First-principles data

CaCrOSe in Pmn2₁, in the CaCrOS lattice; r2SCAN meta-GGA; density of states within about 0.4 eV of the Fermi energy: 0.500 states/eV per atom; largest on-site spin moment: 2.827 μ_B
Pt₅S₃Se₅Te₂ in P3m1, under 2 GPa; r²SCAN+D3(BJ); density of states within about 0.4 eV of the Fermi energy: 0.250 states/eV per atom
NbW3Mo6 in Amm2; r²SCAN+SOC; density of states within about 0.4 eV of the Fermi energy: 0.476 states/eV per atom
hexagonal V₂N; optB88-vdW; density of states within about 0.4 eV of the Fermi energy: 0.628 states/eV per atom